First-principles data

formula & space group & case & method & remark & result \\
\hline
MnRu$_{2}$In$_{3}$ & P4/mmm, #123 & - & LDA & - & orbital moment of the most magnetic element 0.046 μB; Poisson's ratio (Hill average) 0.309; longitudinal speed of sound in a polycrystal 4.911 km/s; transverse speed of sound in a polycrystal 2.581 km/s; elastic Debye temperature 342.8 K \\
inverse Heusler Fe$_{2}$CoGe & - & (110) in-plane biaxial strain of +2% & LDA & - & orbital moment of the most magnetic element 0.048 μB; energy relative to the unstrained cell 10.05 meV/atom; mean in-plane stress, positive in tension 7.635 GPa \\
TaRhCoZn & F$\bar{4}$3m, #216 & (110) in-plane biaxial strain of +1.2% & PBEsol & - & orbital moment of the most magnetic element 0.021 μB; energy relative to the unstrained cell 3.505 meV/atom; mean in-plane stress, positive in tension 3.561 GPa \\
VFeCoAg & Pmmm, #47 & - & LDA & doubtful & orbital moment of the most magnetic element 0.056 μB \\
Ru$_{2}$FeAl & Fm$\bar{3}$m, #225 & (110) in-plane biaxial strain of -1.6% & PBEsol & not the ground state & orbital moment of the most magnetic element 0.074 μB; energy relative to the unstrained cell 10.57 meV/atom; mean in-plane stress, positive in tension -8.336 GPa \\